Calculated properties

GaMe3 adsorbed on α-quartz SiO2(10-10) with 7.6 vicinal silanols per nm², adsorbed as the whole molecule, 0.76 per square nanometre | r2SCAN+rVV10 | shortest bond from adsorbate Ga to surface O: 2.18 Å | largest change in Ga-C bond length on adsorption: 0.022 Å